DFT results

TiAl3 in Pmmm by rev-vdW-DF2 -> density of states within about 0.2 eV of the Fermi energy 0.544 states/eV per atom
TiTa2Mo in Immm by PET-OMAD-S (machine-learned potential) -> volume 16.7 Å³/atom